Computed values

Formula & Symmetry & Theory & Remark & Electron effective mass [electron masses] \\
\hline
Hg2Cd3S4Se & R3m & r²SCAN+D4 & doubtful: the gap is so narrow that the bands may be inverted & 0.06 \\
Cs$_{2}$Cd$_{2}$BrCl$_{5}$ & #8 & r²SCAN+rVV10 & - & 0.41 \\
LiScC & #216 & r2SCAN & - & 0.83 \\
Cs$_{3}$AuI$_{2}$ & #139 & PBEsol & - & 0.54 \\
ordered Sn$_{0.5}$Ge$_{0.5}$Se$_{2}$ & #112 & PBEsol & doubtful: the gap is so narrow that the bands may be inverted & 0.11 \\
SrCa$_{2}$Bi$_{2}$ & #164 & r²SCAN+SOC & doubtful & 0.59 \\
Zn$_{2}$Sn$_{2}$P$_{3}$Sb & #5 & r2SCAN & - & 0.07 \\
Sr$_{2}$Ag$_{2}$MgO$_{2}$Se$_{2}$ & #139 & PBEsol & - & 0.17 \\
Na$_{2}$Li$_{2}$Zn$_{2}$Se$_{3}$S & #8 & HSE06 & - & 0.19 \\
MgZn3Se4 & P-43m & HSE06 & - & 0.15 \\
SrLi$_{2}$O$_{2}$ & #141 & LDA+U & - & 0.45 \\
Li3Ag2AuF6 & C2/m & HSE06 & - & 1.25 \\
Na$_{2}$PdO$_{2}$ & #36 & r2SCAN & doubtful & 1.44 \\
BaBiO2I & I4mm & r²SCAN+D4 & - & 0.59 \\
CuAgSe$_{4}$O$_{10}$ & #2 & r²SCAN+D4 & doubtful & 1.32 \\
K$_{2}$Li$_{2}$Cd$_{2}$Se$_{3}$S & #5 & r2SCAN & - & 0.23 \\
KAlS$_{2}$ & #5 & PBEsol & - & 0.37 \\
HfSnGe$_{2}$O$_{8}$ & #65 & r²SCAN+SOC & - & 0.30 \\
AgCaCoH$_{6}$ & #216 & M11-L & - & 0.93 \\
InAl$_{3}$PSb$_{3}$ & #160 & rev-vdW-DF2 & - & 0.16 \\
SrS$_{2}$O$_{6}$ (strontium dithionate) & #146 & PBEsol & - & 0.86 \\
RbNaTeBr4Cl2 & C2 & HSE12 & - & 1.47 \\
Na$_{3}$RbAg$_{2}$Bi$_{2}$ & #6 & PBEsol & doubtful: the gap is so narrow that the bands may be inverted & 0.13 \\
Cd$_{2}$HfSnO$_{6}$ & #146 & r2SCAN & - & 0.29 \\